Formula; Symmetry; Method; Result
C₆H₁₂Cl₄Hg₂N₄; #70; r2SCAN+SOC; "valence spin splitting 0.00 meV; valence spin splitting coefficient α 0.00 eV Å; conduction spin splitting 0.00 meV; conduction spin splitting coefficient α 0.00 eV Å"
GaVO₄; #12; r2SCAN+SOC; "valence spin splitting 0.00 meV; valence spin splitting coefficient α 0.00 eV Å; conduction spin splitting 0.00 meV; conduction spin splitting coefficient α 0.00 eV Å"
wolframite-type InNbO₄; -; r2SCAN+SOC; "valence spin splitting 0.00 meV; valence spin splitting coefficient α 0.00 eV Å; conduction spin splitting 0.00 meV; conduction spin splitting coefficient α 0.00 eV Å"
RbAg₂SbS₄; #121; r2SCAN+SOC; "valence spin splitting 0.00 meV; conduction spin splitting 0.00 meV"
CaAsO₂Cl; #11; r2SCAN+SOC; "valence spin splitting 0.00 meV; valence spin splitting coefficient α 0.00 eV Å; conduction spin splitting 0.00 meV; conduction spin splitting coefficient α 0.00 eV Å"
C₉H₁₃Cl₃N₂O; #2; r2SCAN+SOC; "valence spin splitting 0.00 meV; valence spin splitting coefficient α 0.00 eV Å; conduction spin splitting 0.00 meV; conduction spin splitting coefficient α 0.00 eV Å"
Rb4Cd2PbGe; Amm2; r2SCAN+SOC; "valence spin splitting 13 meV; valence spin splitting coefficient α 0.29 eV Å; conduction spin splitting 15 meV; conduction spin splitting coefficient α 0.39 eV Å"
Ti(IO₃)₄; #2; r2SCAN+SOC; "valence spin splitting 0.00 meV; valence spin splitting coefficient α 0.00 eV Å; conduction spin splitting 0.00 meV; conduction spin splitting coefficient α 0.00 eV Å"
AsP; #12; r2SCAN+SOC; "valence spin splitting 0.00 meV; valence spin splitting coefficient α 0.00 eV Å; conduction spin splitting 0.00 meV; conduction spin splitting coefficient α 0.00 eV Å"
KCuTe; #187; r2SCAN+SOC; "valence spin splitting 0.00 meV; conduction spin splitting 0.00 meV"
C24H40O2; P-1; r2SCAN+SOC; "valence spin splitting 0.00 meV; valence spin splitting coefficient α 0.00 eV Å; conduction spin splitting 0.00 meV; conduction spin splitting coefficient α 0.00 eV Å"
HfTiO4; P2/c; r2SCAN+SOC; "valence spin splitting 0.00 meV; valence spin splitting coefficient α 0.00 eV Å; conduction spin splitting 0.00 meV; conduction spin splitting coefficient α 0.00 eV Å"
K₃AlTe₃; #14; r2SCAN+SOC; "valence spin splitting 0.00 meV; valence spin splitting coefficient α 0.00 eV Å; conduction spin splitting 0.00 meV; conduction spin splitting coefficient α 0.00 eV Å"
V4Rh5Sb5; I-4; r2SCAN+SOC; "valence spin splitting 0.00 meV; valence spin splitting coefficient α 0.07 eV Å; conduction spin splitting 0.00 meV"
C₁₂H₁₄Cl₄N₂O₂U; #2; r2SCAN+SOC; "valence spin splitting 0.00 meV; valence spin splitting coefficient α 0.00 eV Å; conduction spin splitting 0.00 meV; conduction spin splitting coefficient α 0.00 eV Å"
KTlH₂Cl₄; #97; r2SCAN+SOC; "valence spin splitting 0.00 meV; conduction spin splitting 420 meV; conduction spin splitting coefficient α 1.2 eV Å"